Computed values

## rhombohedral Bi$_{2}$Se$_{3}$ in R$\bar{3}$m, point defect C$_\text{Se}$, Wyckoff position 6c, coordinated by 3 Bi at an average distance of 2.85 Å
DFT-HSE06 results
remark: this charge state isn't settled
minimum C–Bi interatomic distance in charge state -1: 2.31 angstrom
C off-site displacement, q = -1: 0.68 angstrom
minimum C–Bi interatomic distance in charge state -2: 2.22 angstrom
C off-site displacement, q = -2: 0.56 angstrom